compound  space group  system  functional  result
Zr4SeS  C2/m, #12  -  HSE06  average DOS within approximately ±0.4 eV of the Fermi level 0.394 states/eV per atom
antiperovskite Lu3AlC  Pm-3m  -  PBEsol  average DOS within approximately ±0.4 eV of the Fermi level 0.415 states/eV per atom
MnCuCo4Sn2  P4/mmm, #123  1 + 1 superlattice  LDA  average DOS within approximately ±0.4 eV of the Fermi level 1.038 states/eV per atom; DOS spin polarization near EF 4.82 %; largest local spin magnetic moment μ_spin 2.656 μB
FeCoPt2Ni2  P-6m2, #187  1 + 1 superlattice  v2-sregTM  average DOS within approximately ±0.4 eV of the Fermi level 0.872 states/eV per atom; DOS spin polarization near EF -63.84 %; largest local spin magnetic moment μ_spin 2.979 μB